Computed values

Formula, Case, Theory, Remark, Result
"(-111) surface of monoclinic HfO2, bare at first, then loaded with 1.5 HF per nm²", "removal of one surface atom as H2O(g), 1.31 nm² surface cell", rev-vdW-DF2//r²SCAN+rVV10, not checked against measurements; an upper bound, "removal energy (at the easiest site found, with any ligands taken from the surface) 2.18 eV"
thermal ALD growth of Ir on Ir(111) from alternating pulses of [Ir(Me-amd)(CO)2] and SiH(CH3)3, "doses: 10 Pa for 2 s then 100 Pa for 10 s, with 5 s purges, Me-amd: N,N'-dimethylacetamidinate", a mean-field microkinetic model on rev-vdW-DF2 (worse than guessing on published processes), "this model missed its lab check; the model has no sink for the precursor's carbon, so any that stays limits growth; no growth of Ir, with solid C favoured; that may be false, as this functional puts deposition too far uphill", net Ir growth per cycle (100 °C) 0.034 atoms/nm²